DFT results

## Si-I, N–O defect pair (N_{Si}–O_{i}), Cs geometry, charge q = +1
RPBE at r2SCAN's lattice results
mean O–Si distance over 2 neighbors of the defect O atom in a 64-site cell with one k-point: 1.642 Å
mean N–Si distance over 2 neighbors of the defect N atom in a 64-site cell with one k-point: 1.956 Å